Relaxed structures from a DFT study of Zn on Si's site at the Lomer edge dislocation in Si (Fd-3m)

They can include metastable forms and reference structures, such as a clean host or a free molecule. Learned potentials proposed many of the starting structures, and made any amorphous part.

The defect in the dipole's cell (Si559Zn, charge -2), relaxed in r2SCAN:
560
Lattice="19.118 -19.3038 -1.9265 19.1181 19.3038 1.9234 0 0 15.3992" pbc="T T T"
Si 19.201 -17.248 -0.002
Si 21.218 -15.866 -0.002
Si 17.39 -15.842 -0.002
Si 15.896 -11.678 -0.001
Si 19.631 -11.738 -0.002
Si 23.473 -11.731 -0.003
Si 12.127 -11.556 -0.002
Si 25.453 -10.367 -0.003
Si 10.193 -10.293 -0.001
Si 14.05 -10.293 -0.001
Si 17.786 -10.317 -0.001
Si 21.555 -10.344 -0.002
Si 8.281 -6.469 -0.001
Si 12.125 -6.466 -0.001
Si 15.84 -6.301 -0.001
Si 19.54 -6.186 -0.002
Si 23.399 -6.159 -0.003
Si 27.355 -6.036 -0.003
Si 31.276 -6.032 -0.003
Si 10.202 -5.235 -0.001
Si 6.496 -5.021 -0.001
Si 13.909 -5.016 -0.001
Si 17.59 -4.802 -0.002
Si 21.401 -4.792 -0.002
Si 25.299 -4.74 -0.003
Si 33.34 -4.738 -0.002
Si 29.316 -4.569 -0.003
Si 9.008 -1.245 -0.001
Si 11.389 -1.238 -0.001
Si 5.417 -0.764 0
Si 1.544 -0.708 0
Si 14.994 -0.748 -0.002
Si 18.857 -0.675 -0.001
Si 22.717 -0.703 -0.002
Si 35.906 -0.664 -0.003
Si 26.673 -0.543 -0.002
Si 31.962 -0.541 -0.003
Si 18.851 -18.592 1.923
Si 17.581 -14.485 1.923
Si 21.398 -14.495 1.923
Si 19.534 -13.106 1.923
Si 23.4 -13.135 1.922
Si 15.827 -12.991 1.924
Si 10.198 -9.01 1.923
Si 14.055 -9.007 1.922
Si 17.788 -8.98 1.923
Si 21.556 -8.952 1.922
Si 25.452 -8.931 1.923
Si 29.316 -8.926 1.923
Si 8.266 -7.745 1.923
Si 12.13 -7.744 1.923
Si 15.898 -7.619 1.922
Si 19.633 -7.557 1.921
Si 23.473 -7.564 1.921
Si 27.382 -7.483 1.923
Si 10.204 -3.988 1.923
Si 6.589 -3.72 1.925
Si 13.821 -3.711 1.923
Si 17.411 -3.459 1.934
Si 21.224 -3.413 1.919
Si 25.175 -3.355 1.934
Si 33.465 -3.338 1.922
Si 29.313 -3.107 1.925
Si 8.511 -2.477 1.924
Si 11.893 -2.474 1.922
Si 4.991 -2.098 1.924
Si 15.426 -2.093 1.916
Si 19.194 -2.03 1.896
Si 23.095 -2.029 1.905
Si 35.572 -2.019 1.922
Si 27.063 -1.896 1.92
Si 31.569 -1.894 1.922
Si 7.946 1.898 1.924
Si 12.457 1.899 1.922
Si 3.942 2.023 1.925
Si 16.468 2.029 1.916
Si 20.269 2.035 1.899
Si 24.073 2.087 1.906
Si 34.521 2.102 1.922
Si 27.615 2.478 1.918
Si 31.001 2.483 1.924
Si 10.202 3.111 1.926
Si 6.049 3.343 1.924
Si 14.357 3.341 1.924
Si 18.31 3.447 1.946
Si 22.071 3.441 1.935
Si 25.679 3.706 1.92
Si 32.923 3.725 1.924
Si 29.306 3.991 1.922
Si 8.262 7.485 1.924
Si 12.136 7.484 1.924
Si 16.039 7.57 1.923
Si 19.881 7.558 1.922
Si 23.613 7.617 1.92
Si 27.379 7.745 1.921
Si 10.2 8.927 1.924
Si 14.062 8.937 1.924
Si 17.959 8.956 1.924
Si 21.725 8.981 1.923
Si 25.455 9.008 1.921
Si 23.686 12.995 1.923
Si 16.114 13.139 1.924
Si 19.98 13.109 1.923
Si 18.116 14.499 1.924
Si 21.932 14.488 1.923
Si 19.201 -17.248 3.848
Si 21.219 -15.866 3.847
Si 17.39 -15.842 3.848
Si 15.897 -11.678 3.849
Si 19.631 -11.738 3.848
Si 23.473 -11.732 3.847
Si 12.128 -11.556 3.848
Si 25.453 -10.367 3.848
Si 10.195 -10.292 3.848
Si 14.051 -10.292 3.848
Si 17.786 -10.317 3.848
Si 21.555 -10.344 3.847
Si 8.281 -6.468 3.847
Si 12.123 -6.469 3.848
Si 19.538 -6.193 3.849
Si 23.397 -6.161 3.847
Si 31.276 -6.032 3.848
Si 10.201 -5.235 3.847
Si 6.495 -5.021 3.849
Si 13.906 -5.019 3.846
Si 17.58 -4.826 3.85
Si 21.396 -4.795 3.838
Si 33.339 -4.737 3.847
Si 29.316 -4.571 3.848
Si 9.013 -1.242 3.848
Si 11.396 -1.241 3.848
Si 5.416 -0.764 3.849
Si 14.994 -0.762 3.843
Si 1.544 -0.708 3.85
Si 18.868 -0.701 3.837
Si 22.711 -0.667 3.828
Si 35.904 -0.665 3.847
Si 26.657 -0.543 3.843
Si 31.96 -0.541 3.846
Si 7.552 0.545 3.848
Si 12.855 0.547 3.846
Si 3.608 0.669 3.849
Si 16.8 0.674 3.841
Si 20.655 0.75 3.837
Si 24.517 0.768 3.838
Si 34.096 0.768 3.847
Si 28.116 1.246 3.844
Si 30.499 1.246 3.847
Si 10.199 4.575 3.849
Si 6.174 4.742 3.849
Si 14.225 4.742 3.848
Si 21.937 4.822 3.841
Si 25.603 5.019 3.842
Si 33.018 5.026 3.848
Si 29.31 5.239 3.846
Si 8.237 6.037 3.85
Si 12.163 6.036 3.85
Si 27.386 6.469 3.846
Si 31.231 6.472 3.847
Si 17.958 10.348 3.848
Si 21.728 10.32 3.847
Si 25.461 10.295 3.846
Si 14.06 10.373 3.849
Si 16.041 11.736 3.849
Si 19.883 11.742 3.848
Si 23.617 11.682 3.848
Si 12.135 11.824 3.849
Si 22.122 15.846 3.848
Si 18.295 15.87 3.848
Si 20.312 17.252 3.848
Si 15.829 -6.316 3.854
Si 27.357 -6.041 3.853
Si 25.302 -4.748 3.852
Si 18.101 4.821 3.851
Si 16.11 6.18 3.857
Si 19.979 6.195 3.851
Si 23.682 6.319 3.855
Si 18.851 -18.592 5.773
Si 17.581 -14.485 5.773
Si 21.398 -14.495 5.772
Si 19.533 -13.107 5.772
Si 23.401 -13.136 5.772
Si 15.827 -12.993 5.773
Si 10.198 -9.011 5.774
Si 14.05 -9.014 5.776
Si 17.787 -8.982 5.774
Si 21.555 -8.955 5.774
Si 25.451 -8.931 5.773
Si 29.317 -8.927 5.775
Si 8.27 -7.739 5.774
Si 12.13 -7.745 5.773
Si 15.892 -7.627 5.777
Si 19.632 -7.56 5.773
Si 23.472 -7.565 5.771
Si 27.382 -7.486 5.775
Si 10.201 -3.99 5.774
Si 6.59 -3.719 5.774
Si 13.815 -3.719 5.773
Si 17.399 -3.461 5.769
Si 21.217 -3.433 5.77
Si 25.16 -3.34 5.77
Si 33.463 -3.338 5.772
Si 29.309 -3.107 5.772
Si 8.512 -2.475 5.773
Si 11.891 -2.477 5.773
Si 4.991 -2.097 5.774
Si 15.413 -2.096 5.77
Si 19.202 -2.045 5.764
Si 23.053 -2.01 5.762
Si 35.571 -2.019 5.772
Si 27.053 -1.889 5.77
Si 31.566 -1.892 5.772
Si 7.946 1.896 5.773
Si 12.46 1.895 5.772
Si 3.942 2.023 5.774
Si 16.462 2.021 5.77
Si 20.312 2.046 5.777
Si 24.098 2.098 5.768
Si 34.521 2.101 5.771
Si 27.619 2.48 5.77
Si 30.999 2.479 5.772
Si 10.204 3.111 5.773
Si 6.05 3.343 5.773
Si 14.356 3.344 5.773
Si 18.299 3.443 5.771
Si 22.112 3.467 5.769
Si 25.695 3.722 5.771
Si 32.922 3.723 5.772
Si 29.309 3.993 5.771
Si 8.261 7.486 5.774
Si 12.135 7.485 5.774
Si 16.035 7.579 5.778
Si 19.883 7.564 5.772
Si 23.622 7.632 5.776
Si 27.381 7.747 5.771
Si 10.2 8.928 5.775
Si 14.059 8.943 5.777
Si 17.959 8.959 5.775
Si 21.727 8.987 5.774
Si 25.462 9.018 5.776
Si 23.686 12.996 5.772
Si 16.113 13.14 5.774
Si 19.98 13.111 5.773
Si 18.116 14.5 5.773
Si 21.932 14.489 5.773
Si 19.201 -17.248 7.698
Si 21.219 -15.866 7.697
Si 17.39 -15.842 7.698
Si 15.896 -11.68 7.698
Si 19.631 -11.74 7.698
Si 23.473 -11.734 7.697
Si 12.124 -11.561 7.699
Si 25.452 -10.368 7.697
Si 10.194 -10.292 7.699
Si 14.047 -10.3 7.698
Si 17.786 -10.318 7.698
Si 21.556 -10.347 7.697
Si 8.28 -6.468 7.701
Si 12.121 -6.47 7.699
Si 15.832 -6.309 7.698
Si 19.535 -6.192 7.698
Si 23.397 -6.163 7.697
Si 27.35 -6.033 7.697
Si 31.274 -6.031 7.698
Si 10.201 -5.235 7.7
Si 6.496 -5.02 7.699
Si 13.904 -5.021 7.699
Si 17.582 -4.812 7.698
Si 21.397 -4.8 7.698
Si 25.289 -4.734 7.697
Si 33.338 -4.737 7.698
Si 29.313 -4.568 7.698
Si 9.012 -1.243 7.699
Si 11.395 -1.243 7.699
Si 5.417 -0.764 7.699
Si 14.991 -0.765 7.698
Si 1.543 -0.708 7.699
Si 18.86 -0.711 7.698
Si 22.721 -0.669 7.698
Si 35.904 -0.665 7.697
Si 26.658 -0.542 7.697
Si 31.959 -0.541 7.697
Si 7.553 0.545 7.699
Si 12.854 0.546 7.699
Si 3.608 0.669 7.699
Si 16.797 0.672 7.698
Si 20.662 0.721 7.698
Si 24.523 0.771 7.698
Si 34.096 0.768 7.697
Si 28.116 1.247 7.697
Si 30.499 1.247 7.698
Si 10.201 4.573 7.699
Si 6.175 4.741 7.698
Si 14.226 4.74 7.699
Si 18.116 4.807 7.698
Si 21.932 4.817 7.698
Si 25.607 5.023 7.697
Si 33.016 5.024 7.697
Si 29.311 5.238 7.696
Si 8.238 6.036 7.699
Si 12.165 6.035 7.699
Si 16.116 6.172 7.699
Si 19.98 6.198 7.699
Si 23.681 6.315 7.698
Si 27.389 6.473 7.697
Si 31.231 6.471 7.695
Si 21.728 10.324 7.698
Si 25.466 10.304 7.698
Si 14.056 10.378 7.699
Si 17.959 10.351 7.699
Si 16.041 11.738 7.699
Si 19.882 11.745 7.699
Si 23.617 11.685 7.698
Si 12.132 11.826 7.7
Si 22.122 15.845 7.698
Si 18.294 15.87 7.699
Si 20.312 17.252 7.698
Si 18.851 -18.592 9.623
Si 17.581 -14.485 9.623
Si 21.398 -14.495 9.623
Si 19.533 -13.107 9.623
Si 23.4 -13.136 9.622
Si 15.827 -12.992 9.623
Si 10.197 -9.011 9.625
Si 14.05 -9.014 9.621
Si 17.787 -8.982 9.623
Si 21.555 -8.955 9.62
Si 25.451 -8.932 9.622
Si 29.317 -8.929 9.62
Si 8.265 -7.746 9.625
Si 12.129 -7.746 9.624
Si 15.892 -7.627 9.62
Si 19.632 -7.561 9.622
Si 23.472 -7.565 9.623
Si 27.383 -7.486 9.619
Si 10.202 -3.989 9.625
Si 6.59 -3.719 9.624
Si 13.815 -3.719 9.624
Si 17.4 -3.461 9.626
Si 21.218 -3.433 9.625
Si 25.16 -3.34 9.625
Si 33.463 -3.338 9.623
Si 29.308 -3.107 9.623
Si 8.513 -2.475 9.624
Si 11.891 -2.476 9.626
Si 4.991 -2.097 9.625
Si 15.413 -2.096 9.626
Si 19.202 -2.045 9.632
Si 23.053 -2.01 9.633
Si 35.571 -2.018 9.622
Si 27.053 -1.889 9.625
Si 31.566 -1.892 9.623
Si 7.946 1.897 9.624
Si 12.461 1.895 9.625
Si 3.942 2.023 9.624
Si 16.462 2.021 9.627
Si 20.313 2.046 9.619
Si 24.098 2.098 9.628
Si 34.521 2.101 9.621
Si 27.62 2.481 9.623
Si 30.999 2.479 9.623
Si 10.204 3.111 9.624
Si 6.05 3.343 9.623
Si 14.356 3.344 9.625
Si 18.299 3.443 9.625
Si 22.112 3.467 9.627
Si 25.695 3.722 9.624
Si 32.922 3.723 9.622
Si 29.31 3.994 9.623
Si 8.261 7.485 9.623
Si 12.137 7.483 9.624
Si 16.035 7.579 9.62
Si 19.883 7.564 9.625
Si 23.621 7.631 9.62
Si 27.381 7.746 9.624
Si 10.201 8.924 9.623
Si 14.059 8.942 9.62
Si 17.959 8.959 9.623
Si 21.727 8.987 9.622
Si 25.462 9.017 9.62
Si 23.686 12.997 9.624
Si 16.113 13.14 9.624
Si 19.979 13.111 9.624
Si 18.115 14.5 9.624
Si 21.932 14.489 9.624
Si 19.201 -17.248 11.548
Si 21.219 -15.866 11.547
Si 17.39 -15.842 11.548
Si 15.896 -11.679 11.548
Si 19.631 -11.738 11.547
Si 23.473 -11.732 11.547
Si 12.127 -11.556 11.549
Si 25.453 -10.367 11.547
Si 10.193 -10.293 11.55
Si 14.051 -10.293 11.549
Si 17.785 -10.317 11.549
Si 21.555 -10.344 11.547
Si 8.28 -6.47 11.55
Si 12.123 -6.468 11.549
Si 15.829 -6.316 11.543
Si 19.538 -6.193 11.546
Si 23.398 -6.161 11.547
Si 27.358 -6.042 11.541
Si 31.277 -6.033 11.546
Si 10.2 -5.236 11.55
Si 6.495 -5.022 11.548
Si 17.581 -4.827 11.545
Si 25.302 -4.748 11.542
Si 33.34 -4.738 11.547
Si 29.316 -4.572 11.546
Si 9.013 -1.242 11.549
Si 5.416 -0.764 11.55
Si 1.543 -0.708 11.55
Si 35.904 -0.664 11.547
Si 31.96 -0.541 11.548
Si 7.552 0.546 11.549
Si 3.608 0.669 11.549
Si 34.096 0.768 11.547
Si 28.116 1.246 11.549
Si 30.499 1.246 11.549
Si 10.199 4.574 11.549
Si 6.175 4.741 11.549
Si 18.101 4.821 11.546
Si 33.017 5.026 11.546
Si 29.31 5.238 11.549
Si 8.238 6.037 11.548
Si 12.164 6.035 11.548
Si 16.11 6.18 11.541
Si 19.979 6.195 11.546
Si 23.681 6.318 11.541
Si 27.386 6.469 11.549
Si 31.231 6.471 11.549
Si 17.958 10.348 11.549
Si 21.727 10.32 11.549
Si 25.46 10.294 11.55
Si 14.06 10.372 11.549
Si 16.041 11.736 11.549
Si 19.882 11.742 11.549
Si 23.616 11.682 11.548
Si 12.135 11.823 11.548
Si 22.122 15.846 11.549
Si 18.294 15.87 11.549
Si 20.312 17.252 11.548
Si 13.906 -5.019 11.551
Si 21.396 -4.795 11.557
Si 11.396 -1.241 11.55
Si 14.994 -0.762 11.553
Si 18.868 -0.701 11.559
Si 22.711 -0.667 11.567
Si 26.657 -0.542 11.552
Si 12.855 0.547 11.552
Si 16.8 0.674 11.555
Si 20.655 0.75 11.558
Si 24.517 0.768 11.558
Si 14.225 4.742 11.551
Si 21.937 4.821 11.557
Si 25.603 5.019 11.554
Si 18.852 -18.592 13.473
Si 17.58 -14.485 13.473
Si 21.398 -14.495 13.472
Si 19.533 -13.106 13.472
Si 23.4 -13.135 13.472
Si 15.826 -12.992 13.473
Si 10.198 -9.01 13.474
Si 14.055 -9.007 13.474
Si 17.788 -8.98 13.473
Si 21.556 -8.952 13.472
Si 25.452 -8.931 13.472
Si 29.317 -8.927 13.471
Si 8.266 -7.745 13.474
Si 12.13 -7.744 13.474
Si 15.898 -7.619 13.474
Si 19.633 -7.557 13.474
Si 23.473 -7.564 13.473
Si 27.382 -7.484 13.471
Si 10.203 -3.989 13.474
Si 6.589 -3.72 13.473
Si 13.821 -3.711 13.474
Si 17.412 -3.459 13.46
Si 21.223 -3.413 13.476
Si 25.176 -3.355 13.46
Si 33.465 -3.338 13.472
Si 29.313 -3.107 13.469
Si 8.511 -2.477 13.472
Si 11.893 -2.475 13.476
Si 4.991 -2.098 13.474
Si 15.427 -2.093 13.479
Si 19.194 -2.029 13.5
Si 23.095 -2.029 13.49
Si 35.572 -2.019 13.472
Si 27.063 -1.896 13.474
Si 31.569 -1.894 13.472
Si 7.946 1.897 13.474
Si 12.457 1.899 13.476
Si 3.942 2.023 13.474
Si 16.468 2.029 13.481
Si 20.269 2.034 13.497
Si 24.073 2.087 13.49
Si 34.52 2.102 13.472
Si 27.614 2.477 13.476
Si 31.001 2.483 13.471
Si 10.203 3.111 13.471
Si 6.049 3.342 13.474
Si 14.357 3.341 13.475
Si 18.31 3.447 13.451
Si 22.07 3.44 13.462
Si 25.679 3.706 13.475
Si 32.923 3.725 13.471
Si 29.305 3.99 13.473
Si 8.262 7.484 13.473
Si 12.136 7.483 13.474
Si 16.039 7.57 13.475
Si 19.881 7.558 13.475
Si 23.613 7.617 13.476
Si 27.379 7.745 13.474
Si 10.2 8.927 13.473
Si 14.063 8.936 13.474
Si 17.959 8.955 13.473
Si 21.725 8.981 13.473
Si 25.455 9.008 13.474
Si 23.685 12.995 13.472
Si 16.113 13.139 13.474
Si 19.98 13.109 13.474
Si 18.116 14.499 13.473
Si 21.932 14.488 13.473
Si 7.552 0.546 15.399
Si 12.846 0.548 15.399
Si 3.609 0.669 15.399
Si 16.811 0.662 15.398
Zn 20.737 0.7 15.398
Si 24.517 0.722 15.398
Si 34.097 0.767 15.396
Si 28.129 1.24 15.397
Si 30.508 1.252 15.397
Si 10.2 4.572 15.399
Si 6.175 4.742 15.398
Si 14.226 4.741 15.399
Si 18.115 4.795 15.398
Si 21.917 4.791 15.398
Si 25.599 5.015 15.397
Si 33.016 5.025 15.397
Si 29.308 5.238 15.397
Si 8.239 6.036 15.398
Si 12.165 6.035 15.399
Si 16.122 6.164 15.399
Si 19.976 6.187 15.398
Si 23.664 6.295 15.397
Si 27.382 6.466 15.397
Si 31.23 6.471 15.397
Si 17.958 10.347 15.399
Si 21.727 10.319 15.398
Si 25.461 10.295 15.398
Si 14.06 10.372 15.398
Si 16.042 11.735 15.399
Si 19.883 11.741 15.398
Si 23.616 11.681 15.397
Si 12.135 11.823 15.399
Si 22.122 15.845 15.398
Si 18.295 15.87 15.398
Si 20.312 17.252 15.398
